the gas-phase reaction SbBr → Sb + Br by PBE0-D3(BJ) → Sb-Br bond length to the leaving ligand in the reactant 2.485 Å, total Wiberg-Mayer bond order to the leaving ligand 1.09, relaxed force constant of the cleaved bond, before cleavage 193 N/m, net Bader charge on the leaving group in the reactant -0.46 e, electronic dissociation energy to frozen fragments 278 kJ mol⁻¹